Simulation summary

We ran transition-state theory on rev-vdW-DF2//r2SCAN+rVV10 on the reaction Si2H6(g) → Si2H5* + H* (dissociative adsorption) at the two atoms of one dimer (bare Si and bare Si) on bare Si(001)-(2×1) surface, biaxial strain −3.0% (surface supercell of 2.22 nm²) (remark: r2SCAN+rVV10 missed its lab check on barriers) and found that its log10[k(800 °C)/s⁻¹], starting from the adsorbed state is 10.2 and its log10[k(1000 °C)/s⁻¹], starting from the adsorbed state is 10.4. We ran transition-state theory on RPBE//r2SCAN+rVV10 on the reaction O-MoCl4* + AlHMe2 → O-MoHCl3* + AlMe2Cl (ligand swap with a co-reactant; following O-H* + MoCl5 → O-MoCl4* + HCl; the grafted Mo is bonded to one O of the surface) on hydroxylated α-cristobalite SiO2(101) with 4.9 single silanols per nm² (surface supercell of 1.63 nm²) (remark: not checked against measurements; a lower path may exist; the products lie above the transition state) and found that its log10[k(100 °C)/s⁻¹], starting from the adsorbed state is 10.6, its log10[k(200 °C)/s⁻¹], starting from the adsorbed state is 10.9, its log10[k(300 °C)/s⁻¹], starting from the adsorbed state is 11.2 and its log10[k(400 °C)/s⁻¹], starting from the adsorbed state is 11.4. When the reaction GeH4(g) → GeH3* + H* (dissociative adsorption) at the two atoms of one dimer (bare Ge and bare Ge) on clean Ge-terminated Si(001)-(2×1) (surface supercell of 2.36 nm²) is calculated with transition-state theory on r2SCAN+rVV10 (remark: this method missed its lab check on barriers), the log10[k(800 °C)/s⁻¹], starting from the adsorbed state is 9.3 and the log10[k(1000 °C)/s⁻¹], starting from the adsorbed state is 9.7.